Simulation summary

Sc2GeTe4 (space group C2/m) by r2SCAN+rVV10 → bulk modulus 43 GPa
K2PtCl6-type K2SiH6 by hybrid DFT (HSE06) → calculated least direct gap 3.57 eV
CaLaCuFeO6 (space group Pc) by DFT (r2SCAN) → net magnetic moment 0.2 μB/atom
RbNa2P (space group Fm-3m) by hybrid DFT (HSE06) → calculated least direct gap 1.70 eV
Th2C (space group R-3m), spin-paired calculation by DFT (r2SCAN) → calculated band gap 0.0 eV
BiMoO4 (space group Cmcm) by DFT (r2SCAN) → shear modulus 66 GPa, Young's modulus 170 GPa
Sr2Bi2S5 (space group P-3m1), (0001) facet by r2SCAN+rVV10 → surface energy 0.1 J/m2
LiSrN (space group P4_2/mmc) by DFT (r2SCAN) → shear modulus 29 GPa, Young's modulus 76 GPa